DFT results

Crystal	System	Method	Remark	log10 of the equilibrium site occupancy (fraction of sites) by the intact molecule at 400 °C, neglecting reactions
methylated a-SiO₂ (SiOCH model) with 2.8 Si-CH₃ and 1.4 OH per nm²	Si2Cl6 adsorbed on a full inhibitor layer of (dimethylamino)trimethylsilane (bound by SiMe3(NMe2) + H* → SiC3H9* + C2H7N; 0.7 per nm²), 1.45 nm² supercell, gas pressure 10 Pa	transition-state theory on HSE06-D3(BJ)//r²SCAN+rVV10	not checked against measurements; one patch of a glass that a learned potential made; the slab may have a lower form; with estimated vibrations	-8.8